DFT results

Crystal  Symmetry  Theory  Remark  Ratio of bulk modulus to shear modulus  Speed of longitudinal sound waves [km s⁻¹]  Sound velocity vT (shear mode) [km s⁻¹]  Mean sound velocity vm [km s⁻¹]  θD [K]  Minimum lattice thermal conductivity [W/(m·K)]  experiment
Fe₃BO₃F₃  P6₃/m, #176  r2SCAN+U  -  2.47  6.21  3.18  3.57  471  1.4  -
dolomite CaMgC₂O₆  -  r2SCAN  -  2.08  7.52  4.07  4.54  615  1.8  longitudinal speed of sound 7.34 km/s (dolomite), transverse speed of sound 4.293 km/s (dolomite), Debye temperature 602.5 K (single crystal, 298 K, from elastic constants, Hill average from single-crystal elastic constants, ultrasonic pulse)
NiAs-type MoN  -  r2SCAN  metallic, and in good metals electrons carry most of the heat  1.58  8.66  5.08  5.63  779  2.3  -
ScHfTi2As2  I4mm  r2SCAN  metallic, and in good metals electrons carry most of the heat  1.65  5.65  3.27  3.63  416  1.0  -
ZnPtLa  P6̄2m, #189  r2SCAN  metallic, and in good metals electrons carry most of the heat  3.13  3.56  1.69  1.90  202  0.50  -
Zr3Au2Ga4  C2/m  r2SCAN  metallic, and in good metals electrons carry most of the heat  2.33  4.53  2.37  2.65  300  0.75  -
FeCuCa₂O₃S  P4/nmm, #129  r2SCAN  -  2.01  6.50  3.55  3.96  495  1.3  -
Ga₂YCa  Amm2, #38  r2SCAN  metallic, and in good metals electrons carry most of the heat  1.42  4.90  2.96  3.27  333  0.71  -